Calculated properties

| Crystal | System | Theory | min. W–O(hydroxo) Wiberg bond order (WBO) | Largest Wiberg index between tungsten and any coordinated OH⁻ | Minimum W–water Wiberg bond order | Highest Wiberg bond index (WBI) between W and a coordinated water molecule |
|---|---|---|---|---|---|---|
| [W(OH)4(H2O)2](aq) | distorted octahedral, triplet | ωB97M-V/SMD//B3LYP-D4 with no outer waters | 0.68 | 0.80 | 0.25 | 0.28 |